At the DFT (r2SCAN) level, tetragonal Ba2Ir3PtSn4 (space group #115) shows an electrons per atom (filled shells, Sn 5s) of 1.5, a band centre from the Fermi level (filled shells, Sn 5s) of -7.75 eV, an electrons per atom (filled shells, Sn 5p) of 2.8 and a band centre from the Fermi level (filled shells, Sn 5p) of -3.29 eV.